Computed values

We ran r2SCAN meta-GGA on TiNiP (Pnma) and found that its rms Fermi velocity √⟨v_F²⟩ is 0.19 ×10⁶ m/s, its logarithmic average phonon frequency ω$_{log}$ is 24 meV, its ħω̄_2 is 28 meV, its λ⟨ω²⟩ is 290 meV², its phonon energy ħω where cumulative λ(ω) reaches λ/2 is 22 meV and its phonon cutoff energy is 51 meV.

We ran r2SCAN meta-GGA on CaNiGa2 (Cmcm) and found that its rms Fermi velocity √⟨v_F²⟩ is 0.63 ×10⁶ m/s, its logarithmic average phonon frequency ω$_{log}$ is 14 meV, its ħω̄_2 is 17 meV, its λ⟨ω²⟩ is 110 meV², its phonon energy ħω where cumulative λ(ω) reaches λ/2 is 15 meV and its phonon cutoff energy is 30 meV.

When O1 Ti3 Zn1 (Cmcm, no. 63) is calculated with r2SCAN meta-GGA, the rms Fermi velocity √⟨v_F²⟩ is 0.31 ×10⁶ m/s, the logarithmic average phonon frequency ω$_{log}$ is 24 meV, the ħω̄_2 is 29 meV, the λ⟨ω²⟩ is 360 meV², the phonon energy ħω where cumulative λ(ω) reaches λ/2 is 26 meV and the phonon cutoff energy is 66 meV.

When Ag5 Ba1 (P6/mmm, no. 191) is calculated with r2SCAN meta-GGA, the rms Fermi velocity √⟨v_F²⟩ is 0.60 ×10⁶ m/s, the logarithmic average phonon frequency ω$_{log}$ is 7.6 meV, the ħω̄_2 is 9.8 meV, the λ⟨ω²⟩ is 51 meV², the phonon energy ħω where cumulative λ(ω) reaches λ/2 is 8.0 meV and the phonon cutoff energy is 22 meV.